## Ag2HgSnSTe3 (space group Cm)
GW (G0W0 from r2SCAN) results
remark: doubtful
theoretical Eg^dir: 0.256 eV

## Ta2Nb2SiC2 (space group R3m), +1.2% biaxial strain in the (0001) plane
DFT (r2SCAN) results
volume: 14.2 Å^3/atom

## Y2CoNi3Si4 (space group P-4m2), +1% biaxial strain in the (100) plane
PET-OMat-S (machine-learned potential) results
E_strain: 2.112 meV/atom
mean biaxial stress (tension positive): 2.266 GPa

## MoS2Se2Sn (space group Pm, no. 6), at 4 GPa
r2SCAN+rVV10 results
volume: 20.8 Å^3/atom